First-principles data

I_Si defect 0.3 Å beneath the Ni/Si-terminated (111) surface of NiSi, b < a < c setting, I relaxes off-site | rev-vdW-DF2 (remark: this method missed its lab check on pure metals) | incorporation energy of I in place of Si (I supplied by gaseous HI minus ½ H2, displaced atom going to crystalline Si) -0.63 eV | E_seg (vs. equivalent site 4.9 Å deep, negative when this site is preferred) -3.90 eV
substitutional W on the Ru site in amorphous Ru70Ta30, averaged over the different sites | r²SCAN (remark: not checked against measurements; a learned potential made the glass) | energy of substitution with W and Ru chemical potentials taken from the bulk elements 0.47 eV
one phosphorus atom incorporated in delta-phase Ni2Si at the silicon lattice site 3.5 Å below the (100) surface terminated by nickel, axis convention b < a < c | r2SCAN+rVV10 on rescaled rev-vdW-DF2 geometries (remark: the same calculation in rev-vdW-DF2 missed its lab check on pure metals; the clean slab may be magnetic) | substitutional incorporation energy (P source: gaseous PH3 minus 3/2 H2, Si sink: crystalline Si) 0.11 eV
single substitutional N impurity in the surface plane of Mo(100), nitrogen relaxes away from the ideal site | RPBE on rescaled rev-vdW-DF2 geometries (remark: the same calculation in rev-vdW-DF2 missed its lab check on pure metals; metastable, as the impurity lies lower away from the site) | substitutional incorporation energy (N source: gaseous NH3 minus 3/2 H2, Mo sink: crystalline Mo) 0.00 eV | E_seg (vs. equivalent site 4.6 Å deep, negative when this site is preferred) -2.76 eV
S in place of one Si atom 4.4 Å below the Si-terminated tetragonal MoSi2(112) surface | r2SCAN+rVV10 on rescaled rev-vdW-DF2 geometries (remark: the same calculation in rev-vdW-DF2 missed its lab check on pure metals) | energy to replace one silicon atom with sulfur, using gaseous H2S minus H2 as the source and solid silicon as the sink 1.08 eV
Sn_Ti in TiSi2(111) (C54 phase, Si-terminated, site depth 1.8 Å), indexed with a < b < c, Sn off-site after relaxation | rev-vdW-DF2 (remark: this method missed its lab check on pure metals; the clean surface is partly reconstructed; metastable, as the impurity lies lower away from the site) | substitutional defect formation energy with chemical potentials from solid α-Sn and solid Ti 3.17 eV | E_seg (vs. equivalent site 4.7 Å deep, negative when this site is preferred) -1.40 eV
Hf_Sc defect 2.6 Å beneath the Al/Sc-terminated (111) surface of Al3Sc | RPBE on rescaled rev-vdW-DF2 geometries (remark: the same calculation in rev-vdW-DF2 missed its lab check on pure metals) | formation energy of substitutional Hf on the Sc site (referenced to the elemental solids) 0.10 eV | E_seg (vs. equivalent site 4.9 Å deep, negative when this site is preferred) -0.01 eV
Hg on Pd's site in amorphous Pd78Cu6Si16, mean over sites | RPBE on r2SCAN geometries (remark: not checked against measurements; a learned potential made the glass) | energy of substitution with Hg and Pd chemical potentials taken from the bulk elements 0.88 eV
P in place of one Ir atom 3.5 Å below the Si-terminated IrSi(011) surface, axes b < a < c | r2SCAN+rVV10 on rescaled rev-vdW-DF2 geometries (remark: the same calculation in rev-vdW-DF2 missed its lab check on pure metals; a whole plane shifted sideways, so it may depend on the slab's size) | substitutional incorporation energy (P source: gaseous PH3 minus 3/2 H2, Ir sink: crystalline Ir) 1.95 eV
Ge in place of one Si atom 1.4 Å below the Si-terminated NiSi2(111) surface | BEEF-vdW on rescaled rev-vdW-DF2 geometries (remark: the same calculation in rev-vdW-DF2 missed its lab check on pure metals) | formation energy of substitutional Ge on the Si site (referenced to the elemental solids) 0.57 eV | E_seg (vs. equivalent site 4.6 Å deep, negative when this site is preferred) 0.12 eV
N in place of one Si atom 4.1 Å below the Si-terminated NbSi2(10-12) surface, N relaxes off the site | RPBE on rescaled rev-vdW-DF2 geometries (remark: the same calculation in rev-vdW-DF2 missed its lab check on pure metals) | substitutional incorporation energy (N source: gaseous NH3 minus 3/2 H2, Si sink: crystalline Si) 3.45 eV
substitutional Ag at the Ta site 1.3 Å below the Al-terminated Al3Ta(110) surface, silver relaxes away from the ideal site | RPBE on rescaled rev-vdW-DF2 geometries (remark: the same calculation in rev-vdW-DF2 missed its lab check on pure metals) | formation energy of substitutional Ag on the Ta site (referenced to the elemental solids) 1.17 eV | E_seg (vs. equivalent site 4.0 Å deep, negative when this site is preferred) -0.43 eV
substitutional molybdenum impurity on a host site 4.6 Å below the stepped (211) face of iridium | BEEF-vdW on rescaled rev-vdW-DF2 geometries (remark: the same calculation in rev-vdW-DF2 missed its lab check on pure metals) | formation energy of substitutional Mo on the Ir site (referenced to the elemental solids) -1.06 eV
substitutional Ga at the Ru site 1.3 Å below the Al-terminated RuAl(100) surface | RPBE on rescaled rev-vdW-DF2 geometries (remark: the same calculation in rev-vdW-DF2 missed its lab check on pure metals) | substitutional incorporation energy (Ga source: gaseous GaH3 minus 3/2 H2, Ru sink: crystalline Ru) 0.27 eV | E_seg (vs. equivalent site 4.3 Å deep, negative when this site is preferred) 0.96 eV
substitutional W at a top-layer Al site of the Al/Co-terminated CoAl(110) surface | RPBE on rescaled rev-vdW-DF2 geometries (remark: the same calculation in rev-vdW-DF2 missed its lab check on pure metals) | formation energy of substitutional W on the Al site (referenced to the elemental solids) 1.53 eV | E_seg (vs. equivalent site 4.1 Å deep, negative when this site is preferred) 0.05 eV
I_Si defect 4.4 Å beneath the Co/Si-terminated (100) surface of CoSi | r2SCAN+rVV10 on rescaled rev-vdW-DF2 geometries (remark: the same calculation in rev-vdW-DF2 missed its lab check on pure metals; the slab may have a lower magnetic state; the clean slab may be magnetic) | incorporation energy of I in place of Si (I supplied by gaseous HI minus ½ H2, displaced atom going to crystalline Si) 5.98 eV